Computed values

## hexagonal 4H-BaTiO3, vanishing stress tensor
PBEsol results
remark: not checked against measurements; the 4H hexagonal cell's phonons weren't tested
relative phase energy E − E(perovskite): 191.4 meV per formula unit

## defect-pyrochlore PbZrO3, stress-free
LDA results
remark: not checked against measurements; the defect-pyrochlore cell's phonons weren't tested
relative phase energy E − E(perovskite): 669.0 meV per formula unit